DFT-HSE06 predicts that Zn on Si's site next to interstitial Cr in diamond cubic Si (Fd-3m) (charge +1, spin 3/2, about C3v symmetry, nucleus: Si with 4 Si at 2.34 to 2.35 Å, 4.9 Å from the atom with the most spin, mean of 3 alike) (remark: may be spin-contaminated; the isotropic part lacks core polarization) has a ²⁹Si HFC Axx (principal value of smallest magnitude) of -5.46 MHz, a ²⁹Si principal hyperfine coupling constant (intermediate in magnitude) of -5.86 MHz and a largest-magnitude principal value of the ²⁹Si hyperfine tensor of -5.89 MHz.

DFT-HSE06 gives an arsenic-for-silicon substitution paired with a scandium-for-silicon substitution (AsSi–ScSi) in 4H-silicon carbide (4H polytype, charge +1, spin 1/2, on the hexagonal site of Si and the quasi-cubic site of Si, about Cs symmetry, nucleus: Si with 4 C at 1.86 to 1.90 Å, 1.88 Å from the atom with the most spin) (remark: the isotropic part lacks core polarization) a ²⁹Si HFC Axx (principal value of smallest magnitude) of 27.0 MHz, a ²⁹Si principal hyperfine coupling constant (intermediate in magnitude) of 27.7 MHz and a largest-magnitude principal value of the ²⁹Si hyperfine tensor of 28.8 MHz.

DFT-HSE06 predicts that a fluorine-for-oxygen substitution paired with a silicon-for-hafnium substitution (FO–SiHf) in ferroelectric orthorhombic hafnium oxide (charge 0, spin 1/2, on the O site with 3 Hf at a mean 2.10 Å, about C1 symmetry, nucleus: Si with 3 O at 1.69 to 1.72 Å, part of the defect and with the most spin) (remark: this charge is never the stable one; the electron may be partly the host's own; the isotropic part lacks core polarization) has a ²⁹Si HFC Axx (principal value of smallest magnitude) of -1643 MHz, a ²⁹Si principal hyperfine coupling constant (intermediate in magnitude) of -1646 MHz and a largest-magnitude principal value of the ²⁹Si hyperfine tensor of -1818 MHz.

DFT-HSE06 predicts that a phosphorus-for-silicon substitution paired with a titanium-for-hafnium substitution (PSi–TiHf) in tetragonal HfSiO4 (hafnium silicate) (I4_1/amd) (charge -2, spin 1/2, about C1 symmetry, nucleus: Si with 4 O at 1.62 to 1.63 Å, 3.46 Å from the atom with the most spin) (remark: the isotropic part lacks core polarization) has a ²⁹Si HFC Axx (principal value of smallest magnitude) of -5.38 MHz, a ²⁹Si principal hyperfine coupling constant (intermediate in magnitude) of -5.46 MHz and a largest-magnitude principal value of the ²⁹Si hyperfine tensor of -7.42 MHz.

DFT-HSE06 predicts that a scandium-for-silicon substitution (ScSi) in β-silicon nitride (charge 0, spin 1/2, about Cs symmetry, nucleus: Si with 4 N at 1.71 to 1.74 Å, 1.74 Å from the atom with the most spin, the higher in isotropic coupling's size of 2 such) (remark: the isotropic part lacks core polarization) has a ²⁹Si HFC Axx (principal value of smallest magnitude) of 25.2 MHz, a ²⁹Si principal hyperfine coupling constant (intermediate in magnitude) of 25.8 MHz and a largest-magnitude principal value of the ²⁹Si hyperfine tensor of 26.0 MHz.